First-principles data

Calculations on ZrAgB [Cmcm] with r²SCAN yield a DOS at the Fermi level of 0.30 per eV per atom.

With r²SCAN, we obtain for CrMnFe2 [F-43m] a plasma energy ħω_p of 3.49 eV, a Fermi-surface rms average of v_F of 3.88 ×10⁵ m/s, a ρλ of 16.9 ×10⁻¹⁶ Ω m² and a spin polarization P of the electric current of 89 %.

With r²SCAN, we obtain for Ta8Nb2Al [P-1] a Ta–Nb nearest-neighbor distance of 2.81 Å, a distance between nearest tantalum atoms of 2.83 Å and a Ta–Al nearest-neighbor distance of 2.84 Å.

With r2SCAN + spin-orbit coupling, we obtain for Ba₂YBiO₆ [C2/m] a r²SCAN bandgap including SOC of 2.73 eV.

With r²SCAN, we obtain for Hf2CoNi [P4/mmm] an E_f of -0.38 eV atom⁻¹.

Calculations on Mn₂Pd₃ [I4/mmm] with r²SCAN yield an optical absorption per unit volume of a small spherical particle in water between 400 and 700 nm of 12 μm²/μm³ and an optical absorption per unit volume of a small spherical particle in water between 700 and 1350 nm of 3.7 μm²/μm³.

With r²SCAN, we obtain for Ti₃Al₅ [Pmmm] a shear modulus of elasticity of 87.1 GPa, a tensile modulus of 210 GPa, a Poisson's ratio ν of 0.20, a ρ_calc of 3.65 g cm⁻³, a bulk modulus under hydrostatic loading of 118 GPa and a universal anisotropy of 0.26.

With r²SCAN, we obtain for HfNb₃Co₈ [P3m1] a magnetization of 0.89 T and a Fermi-level spin polarization of -17 %.